Calculated properties

Calculations on the reaction C6H6* → CHCHCHCHCHCH* on Mo(110) with harmonic transition-state theory on optB88-vdW//rev-vdW-DF2 (remark: the same calculation in rev-vdW-DF2 missed its lab check on barriers) yield a log10 of the forward rate constant in s⁻¹ at 200 °C of 2.1, a log10 of the forward rate constant in s⁻¹ at 300 °C of 4.0, a log10 of the forward rate constant in s⁻¹ at 400 °C of 5.3, a decadic logarithm of the backward rate coefficient in s⁻¹ at 300 °C of 2.3 and a log10 of the reaction probability per incident gas molecule at 300 °C of 0.0. With harmonic transition-state theory on optB88-vdW//rev-vdW-DF2, we obtain for the elementary step cyclo[C(C(CH3)2)CHCHC(CH3)CHCH]* -> cyclo[C(C(CH2)(CH3))CHCHC(CH3)CHCH]* + H* on the Ru(0001) surface (remark: the same calculation in rev-vdW-DF2 missed its lab check on barriers) a log10 of the forward rate constant in s⁻¹ at 200 °C of 6.5, a log10 of the forward rate constant in s⁻¹ at 300 °C of 7.6, a log10 of the forward rate constant in s⁻¹ at 400 °C of 8.4 and a log10 of the reverse rate constant in s⁻¹ at 300 °C, per site at unit coverages of 3.7.